Calculated properties

## sulfur diffusion along the (11-24)[1-100] symmetric tilt grain boundary in hexagonal close-packed ruthenium
DFT-r2SCAN results
remark: this method missed its lab check
segregation energy from its most stable site in bulk Ru (negative if bound): -2.37 eV